Crystal & Space group & System & Theory & Remark & Electron affinity [eV] & experimental value \\
\hline
BN & - & silicon-on-nitrogen substitution (SiN) in a sheet, 1 in 16 & DFT (PBEsol) & doubtful & 4.56 & - \\
copper aluminum gallium oxide (Cu$_{2}$AlGaO$_{4}$) & P$\bar{3}$m1 & (11$\bar{2}$0) surface plane, 5.9 Å film & DFT (PBE) & - & 3.89 & - \\
BiPO$_{4}$ & Cmcm & (001) surface plane, 10.8 Å film & DFT (PBEsol) & - & 3.42 & - \\
SnSSe & - & two-dimensional crystal & r2SCAN meta-GGA & doubtful & 5.20 & - \\
ScSbSe$_{2}$Te & R3m & two-dimensional crystal, 1 layer & r2SCAN meta-GGA & doubtful & 4.83 & - \\
gallium aluminum arsenide (Ga$_{2}$AlAs$_{3}$) & Imm2 & (100) surface plane, 10.2 Å film & DFT (PBE) & - & 4.21 & - \\
Sc$_{2}$BiO$_{4}$Br & - & thin film exposing the (101) face, about 7 Å thick (on the ordered crystal's own axes), with Se for the outermost O & r2SCAN meta-GGA & - & 3.58 & - \\
AlSb & F-43m & (110) surface, 8.8 Å film & HSE06@PBE & - & 3.81 & electron affinity = 3.65 eV (single crystal, (110) face, photoelectric threshold minus gap) \\
ordered Mg$_{0.5}$Cd$_{0.5}$Se & R3m & (11$\bar{2}$0) surface plane, 10.8 Å film & r2SCAN meta-GGA & - & 3.84 & - \\
ferroelectric LiTaO3 & R3c & (11-20) surface, 10.3 Å film & HSE06@PBE & - & 2.70 & - \\
Hg$_{3}$Zn$_{2}$SeTe$_{4}$ & R3m & (11$\bar{2}$0) surface plane, 8.8 Å film & DFT (PBEsol) & - & 4.11 & - \\
Sb$_{2}$Te$_{3}$ & R$\bar{3}$m & two-dimensional crystal, 1 layer & PBEsol+D3(BJ) & - & 4.24 & - \\
Si & Ia-3 & (110) surface, 4.7 Å film, hydrogen-capped & r2SCAN meta-GGA & - & 2.84 & - \\
Pb2ZrTiO6 & Amm2 & (010) surface, 16.0 Å film & DFT-LDA & - & 3.52 & - \\
BiSbSe3 & R3m & sheet, 2 layers & DFT-LDA & - & 5.07 & - \\
monoclinic ZnWO$_{4}$ & - & (001) surface plane, 9.8 Å film & HSE06@PBE & - & 4.30 & - \\